At the PET-OMat-S (machine-learned potential) level, hexagonal P1 W1 in P6̄m2, no. 187 (+1.5% (0001) biaxial strain) shows a lowest zone-centre optic mode frequency (negative when imaginary) of 343.4 1/cm.

When BaTiO3 (Amm2) is measured, the refractive index is 2.395 (orthorhombic, at 589 nm, least principal value). When BaTiO3 (P4mm) is measured, the electronic permittivity is 5.8 (square of refractive index). According to GGA-PBE, orthorhombic BaTiO₃ has a lowest zone-centre optic mode frequency (negative when imaginary) of -50.22 1/cm, an average high-frequency dielectric constant of 5.559 and an orientationally averaged refractive index in the long-wavelength limit of 2.358.

At the PET-OMat-S (machine-learned potential) level, YSc4InN6 in Cm shows a lowest zone-centre optic mode frequency (negative when imaginary) of 116.1 1/cm.

At the GGA-PBEsol level, trigonal Ga1 In1 P2 in P3m1, no. 156 (+2.4% (0001) biaxial strain) shows a lowest zone-centre optic mode frequency (negative when imaginary) of 60.16 1/cm.